Calculated properties

At the r2SCAN meta-GGA level, an O atom (bonded to 1 In and 2 Ga; 2.59 Å from the defect) at interstitial H (charge -1; as a hydroxyl; nearest metals Ga at 2.2 Å, Ga at 2.7 Å, Ga at 2.7 Å, Ga at 2.8 Å and In at 3.0 Å) in amorphous multicomponent oxide with In, Ga and Zn cations in a mole ratio of 1:4:1 (remark: not checked against measurements; a learned potential made the glass; metals trap two of the electrons, and in HSE06 such forms are almost never as stable as charge +1; includes a lasting rearrangement of the glass; without the cell's charged background, about 0.2 eV higher per unit of positive charge; with the core hole its sign may differ) shows an initial-state O 1s binding energy relative to the average for oxygen in the defect-free film of -0.34 eV and an initial-state O 1s core-level shift (CLS) from the same atom's binding energy in the pristine structure of -0.18 eV. At the r2SCAN meta-GGA level, an O atom (bonded to 2 In and 2 Zn; 2.58 Å from the defect) at interstitial H (charge -1; as H on metal; nearest metals Zn at 1.6 Å, Zn at 1.9 Å, In at 2.0 Å, Zn at 2.2 Å and In at 3.4 Å) in amorphous multicomponent oxide with In, Ga and Zn cations in a mole ratio of 5:1:6 (remark: not checked against measurements; a learned potential made the glass; usually not the lowest form at this charge; without the cell's charged background, about 0.2 eV higher per unit of positive charge; with the core hole its sign may differ) shows an initial-state O 1s binding energy relative to the average for oxygen in the defect-free film of -0.51 eV and an initial-state O 1s core-level shift (CLS) from the same atom's binding energy in the pristine structure of -0.05 eV.